Computed values

Q: What does PBEsol give for Nb substituting for V (3-fold site) in Ba3V2O3S4 [P63] (1 in 4)?
A: The lattice constant a is 10.14 Å, the lattice constant c is 5.883 Å, the mean distance from the doped site to its 3 nearest neighbours is 1.830 Å and the change in volume per atom is 2.314 %.